{"formula": "TiSn3S3Se5", "sg": "P3m1, No. 156", "xc": "r2SCAN+D3(BJ)", "remark": "without LO-TO splitting", "highest zone-center phonon [cm⁻¹]": 337}
{"formula": "Cu2ZnBr4", "sg": "P-42m", "case": "at 3 GPa", "xc": "AM05", "remark": "without LO-TO splitting", "highest zone-center phonon [cm⁻¹]": 228}
{"formula": "Al5N2AsSb2", "sg": "R3m, No. 160", "xc": "r²SCAN", "remark": "without LO-TO splitting", "highest zone-center phonon [cm⁻¹]": 712}
{"formula": "VTl2F4", "sg": "I4/mmm, No. 139", "case": "ε_biax = +2.4% in the (001) plane", "xc": "GGA-PBEsol", "remark": "without LO-TO splitting", "highest zone-center phonon [cm⁻¹]": 403}
{"formula": "tetragonal YOF", "case": "shear strain of +3% between the [110] and [001] directions", "xc": "r²SCAN", "remark": "without LO-TO splitting", "highest zone-center phonon [cm⁻¹]": 548}
{"formula": "HfPtPdZn", "sg": "I-4m2, No. 119", "xc": "PET-OMat-S (machine-learned potential)", "remark": "without LO-TO splitting", "highest zone-center phonon [cm⁻¹]": 172}
{"formula": "LaYPt2", "sg": "Amm2, No. 38", "case": "ε_biax = -0.8% in the (001) plane", "xc": "MACE-MPA-0 (machine-learned potential)", "remark": "without LO-TO splitting", "highest zone-center phonon [cm⁻¹]": 128}
{"formula": "LiAgGa2Te4", "sg": "I-42m", "xc": "BEEF-vdW", "remark": "without LO-TO splitting", "highest zone-center phonon [cm⁻¹]": 358}